Computed values

Within PET-OMAD-S (machine-learned potential), orthorhombic SnHgAg2Se2Te2 [Fmm2] is found to have a ΔH_f of -0.13 eV atom⁻¹.

Within r²SCAN, orthorhombic RuNiSrSiGe [C222_1] is found to have an atomic volume of 18.0 Å3/atom.

Within optPBE-vdW, triclinic PdPtSe4 [P-1] is found to have an atomic volume of 21.4 Å3/atom.

Within r²SCAN, tetragonal BiGa2Rh4Nb4Sb [I-4] is found to have an atomic volume of 18.9 Å3/atom.

trigonal AlSiCN [P3m1] ([11-20] axis strained by -2.4%, remaining dimensions unchanged) was studied in DFT-LDA, where its calculated lowest direct bandgap equals 4.458 eV.

Within PET-OMat-S (machine-learned potential), tetragonal Ni2CoMgC [P4/mmm] is found to have a bulk modulus B_0 of 182 GPa.

In experiments on unstrained Bi2SiO5 (orthorhombic, Cmc21), the static permittivity is 30. Within GGA-PBEsol, Bi2SiO5 [Cmc21] (-1.5% biaxial strain in the (100) plane, other dimensions held) is found to have a static ε_r of 30.9.

Within HSE, monoclinic MoCa2O5 [C2] (6 GPa) is found to have a min. optical phonon freq. at Γ (imag. as negative) of 164.3 cm⁻¹.

tetragonal AlRu2Ta [I-4m2] was studied in r2SCAN-L, where its atomic volume equals 14.8 Å3/atom.

Pb3Zn2HgTe6 [C2/m] (on the lattice of Pb3Sn2HgTe6) was studied in HSEsol, where its density of states N(E) averaged over approximately E_F ± 0.4 eV equals 0.141 states/eV per atom.

orthorhombic PtIrRuTi [Pmmm] was studied in r²SCAN, where its unit-cell edge length a equals 3.839 Å, its b equals 3.849 Å, its lattice parameter c equals 3.887 Å, its crystallographic density D_x equals 15.50 g/cm³ and its nearest-neighbor distance averaged over all atoms equals 2.718 Å.

Within HISS, tetragonal Hg3BeS4 [I-42m] (remark: without LO-TO splitting) is found to have an ω_max(Γ) of 501 cm⁻¹.

Within r²SCAN, orthorhombic MoTaAs2 [Imm2] (under biaxial strain of -2% in the (100) plane) is found to have a density of states N(E) averaged over approximately E_F ± 0.2 eV of 0.334 states/eV per atom, a mean magnitude of the group velocity on the Fermi surface of 4.987 10⁵ m/s, a Drude plasma energy ħω_p averaged over directions of 3.788 eV, an orientation-averaged ρλ product of 18.35 10⁻¹⁶ Ω m², an E_strained − E_unstrained of 13.40 meV atom⁻¹ and an average of the two in-plane principal stresses (tension taken as positive) of -6.452 GPa.

cubic PbCo2Fe [Fm-3m] was studied in GGA-PBEsol, where its min. optical phonon freq. at Γ (imag. as negative) equals 149.7 cm⁻¹.

Within r2SCAN+D3(BJ)-ATM, monoclinic Al2Ba2O5 [C2/m] is found to have an electron effective mass m* of 0.77 m₀.

cubic CaMg3 [Fm-3m] (lattice parameters set to Mg3La values) was studied in r2SCAN-L, where its density of states N(E) averaged over approximately E_F ± 0.2 eV equals 0.564 states/eV per atom and its mean magnitude of the group velocity on the Fermi surface equals 6.366 10⁵ m/s.